Calculated properties

Formula	Symmetry	Case	Functional	Result
C$_{6}$H$_{14}$Cl$_{4}$N$_{2}$Pd	No. 2	-	r2SCAN+rVV10	electrons per atom (filled shells, N 2p) 2.7; band centre from the valence band top (filled shells, N 2p) -7.31 eV; electrons per atom (filled shells, H 1s) 0.6; band centre from the valence band top (filled shells, H 1s) -6.04 eV; electrons per atom (filled shells, Pd 4d) 8.8; band centre from the valence band top (filled shells, Pd 4d) -1.65 eV
RbLi₂RuCl₈	P1̄	-	r2SCAN+rVV10	energy of formation -1.41 eV/atom
Pd$_{4}$AuS	No. 15	-	r2SCAN	absorption of a small sphere in water (400 to 700 nm) 17 μm²/μm³; absorption of a small sphere in water (700 to 1350 nm) 5.6 μm²/μm³
CsAgSrBr$_{4}$	No. 11	-	r2SCAN+rVV10	energy above hull 45 meV/atom; cohesive energy 3.41 eV/atom; density 4.48 g/cm³
Ni$_{5}$Si$_{3}$	No. 193	-	r2SCAN	energy of formation -0.48 eV/atom
Pt12AlSn3	P4/mmm	-	r2SCAN	interband ε2 (0.5 eV) 17; interband ε2 (0.75 eV) 13; interband ε2 (1 eV) 21; interband ε2 (1.25 eV) 32; interband ε2 (1.5 eV) 34; interband ε2 (2 eV) 42
Ca$_{2}$AuGa$_{3}$	No. 8	-	r2SCAN	electrons per atom (filled shells, Au 5d) 9.7; band centre from the Fermi level (filled shells, Au 5d) -5.00 eV; electrons per atom (filled shells, Ga 4s) 1.3; band centre from the Fermi level (filled shells, Ga 4s) -6.53 eV; electrons per atom (filled shells, Ga 4p) 2.6; band centre from the Fermi level (filled shells, Ga 4p) -2.74 eV
CoTcO$_{4}$Br	No. 2	-	r2SCAN+U+rVV10	calculated least direct gap 1.56 eV
Sr$_{8}$Bi$_{5}$Sb	No. 82	121Sb nuclear gamma resonance (NGR) spectrum	r2SCAN+rVV10	isomer shift against InSb (Sb) 1.09 mm/s; quadrupole coupling (Sb) -2.14 mm/s; field gradient Vzz (Sb) 4.88 ×10²¹ V/m²; field gradient's asymmetry (Sb) 0.00
monoclinic UFeGe	-	-	r2SCAN	energy of formation -0.31 eV/atom
Mn$_{2}$RhCu	No. 25	-	r2SCAN	nearest neighbours (Mn–Rh) 2.58 Å; nearest neighbours (Mn–Cu) 2.59 Å
Fe$_{2}$RhPd$_{2}$Pt	No. 26	-	r2SCAN	volume 14.2 Å³/atom
La2Pd6Sb3	P-62m	-	r2SCAN	mean Bader basin volume (La) 22.4 Å³; mean Bader basin volume (Pd) 20.9 Å³; mean Bader basin volume (Sb) 23.1 Å³
V$_{3}$Te$_{4}$	No. 176	-	HSE06	calculated band gap 0.00 eV
ScRuSn	Cmcm	-	r2SCAN	mean Bader basin volume (Sc) 11.9 Å³; mean Bader basin volume (Ru) 20.1 Å³; mean Bader basin volume (Sn) 25.4 Å³
Y5Pd2Sn	I4/mcm	-	r2SCAN	volume 25.9 Å³/atom
RbBiZnS$_{3}$	No. 11	-	r2SCAN+rVV10	energy above hull 37 meV/atom; cohesive energy 3.29 eV/atom; density 4.50 g/cm³; formation energy with spin-orbit coupling -0.855 eV/atom
SrAgCoF$_{6}$	No. 102	-	r2SCAN+U	mean Bader charge (Ag) 0.83 e; mean Bader charge (Sr) 1.74 e; mean Bader charge (Co) 1.99 e; mean Bader charge (F) -0.76 e
MgHfPd$_{2}$Ga$_{2}$	No. 164	-	r2SCAN	nearest neighbours (Pd–Ga) 2.53 Å; nearest neighbours (Hf–Pd) 2.93 Å; nearest neighbours (Mg–Ga) 2.96 Å
Co$_{3}$InSn$_{5}$	No. 191	-	r2SCAN	states at the Fermi level 0.62 per eV per atom
Ni$_{4}$SiB	No. 62	-	r2SCAN	resistivity times mean free path along worst axis 18.7 ×10⁻¹⁶ Ω m²
Cu$_{2}$PdSnS$_{4}$	No. 121	-	r2SCAN	field gradient Vzz (S) 9.28 ×10²¹ V/m²; field gradient's asymmetry (S) 0.29; quadrupole coupling size (S) 15.6 MHz; highest NQR line (S) 7.89 MHz
ScZr4Se8	R-3m	-	r2SCAN	plasma frequency 3.40 eV; rms Fermi velocity 5.44 ×10⁵ m/s; resistivity times mean free path 24.4 ×10⁻¹⁶ Ω m²; lowest plasma frequency 2.27 eV; highest plasma frequency 3.84 eV; resistivity times mean free path along best axis 19.0 ×10⁻¹⁶ Ω m²
C$_{8}$H$_{10}$CuN$_{6}$S$_{2}$	No. 2	-	r2SCAN+rVV10	electrons per atom (filled shells, Cu 3d) 9.2; band centre from the valence band top (filled shells, Cu 3d) -2.47 eV; electrons per atom (filled shells, C 2p) 2.5; band centre from the valence band top (filled shells, C 2p) -5.10 eV; electrons per atom (filled shells, N 2p) 3.7; band centre from the valence band top (filled shells, N 2p) -4.87 eV